Calculated properties

| crystal | symmetry | functional | result |
|---|---|---|---|
| triclinic Rb4Nb4SbO6(B2O5)3(BO3) | P1 | r2SCAN | cell volume per atom 14 Å³/atom |
| TaIrSi | F-43m | r2SCANh | net magnetic moment μ 0.0 μ_B/atom |